First-principles data

orthorhombic Ag3GeTe4 (Pmn2_1, orthorhombic)
functional: r²SCAN
crystallographic density Dx: 6.073 g/cm3
avg. NN distance rNN: 2.667 Å
unit-cell edge length a: 8.677 Å
b-axis lattice constant: 7.710 Å
cell length c: 7.411 Å
mean separation ⟨d⟩ between germanium and its 4 closest neighbors: 2.618 Å

tetragonal MnPd6Ni (P4/mmm, tetragonal), Au substituting for Pd (next to 2 Mn, 2 Ni and 8 Pd), 1-in-24 replacement
functional: r²SCAN
density of electronic states g(E) within roughly 0.4 eV on either side of the Fermi level: 0.840 states/eV per atom
spin polarization near EF: -37.00 %
net μ_spin per cell: 28.01 μB
maximum atom-resolved spin moment: 4.261 μB

triclinic In6Ga2NAs7 (P1, triclinic)
functional: PBEsol
E_f: 0.0 eV/atom

perovskite YScO3, Nb substituting for Y, 12.5% Nb-doped
functional: r²SCANh
theoretical widest band gap in the vicinity of the Fermi level: 3.263 eV
theoretical electronic gap between occupied and empty levels: 2.028 eV
net μ_spin per cell: 2 μB
maximum atom-resolved spin moment: 1.204 μB
experimental value: YScO3 (amorphous): band gap = 6.0 eV (film)